First-principles data

With RPBE//rev-vdW-DF2, we obtain for the reaction Mo(CH2CHCH2)2* + H* → Mo(CH2CHCH2)* + CH3CHCH2* on Mo(110) (remark: this method puts whole depositions too far uphill) a surface reaction energy ΔE, each adsorbate in its own cell of 0.65 eV. With r²SCAN+rVV10//rev-vdW-DF2, we obtain for CH3CCHCCH2* → CH3CCHCCH* + H* on the Si-terminated NiSi2(111) surface (remark: not checked against measurements) a surface reaction energy ΔE, each adsorbate in its own cell of 0.48 eV. With rev-vdW-DF2//r²SCAN+rVV10, we obtain for the reaction Ru(tmm)(CO)3 → Ru(tmm)(CO)2* + CO* (Ru(tmm)(CO)3 = tricarbonyl(trimethylenemethane)ruthenium) at a full inhibitor layer of benzotriazole (bound by benzotriazole → C6H5N3*; 1.9 per nm²) on bare Ru(0001) (1.57 nm² cell) (remark: not checked against measurements; the inhibitors move aside, over an unknown barrier) a ΔE_rxn (separated reactants → adsorbed products) of -2.13 eV. With ωB97M-V//r²SCAN+rVV10, we obtain for the reaction SiMe3(NMe2) → SiMe3* + NMe2* (opening one of the surface's Si-O bonds; SiMe3(NMe2) = (dimethylamino)trimethylsilane) on OCH3-functionalized α-cristobalite SiO2(101) (4.9 groups nm⁻²) (supercell area of 1.63 nm²) (remark: not checked against measurements) an E(adsorbed products) − E(separated reactants), with the surface annealed of 1.65 eV. With RPBE//rev-vdW-DF2, we obtain for the reaction RhCl(CO)2* → RhCl(CO)* + CO* on Rh(111) precovered with 3.0 Cl per nm² (1.01 nm² cell) (remark: this method puts whole depositions too far uphill) a surface reaction energy ΔE, each adsorbate in its own cell of -0.55 eV. Calculations on the reaction SiHI* → SiI* + H* on Si-terminated C54-TiSi2(111) with optB88-vdW//rev-vdW-DF2 (remark: not checked against measurements) yield a surface reaction energy ΔE, each adsorbate in its own cell of 0.10 eV. With HSE06-D3(BJ)//r²SCAN+rVV10, we obtain for the reaction EtI → I* + C2H5* (EtI = iodoethane) on amorphous Al2O3 with 7.2 OH per nm² (1.11 nm² cell) (remark: not checked against measurements; one patch of a glass that a learned potential made; other bonds change too; the slab has a lower form) an E(adsorbed products) − E(separated reactants), with the surface annealed of -0.51 eV.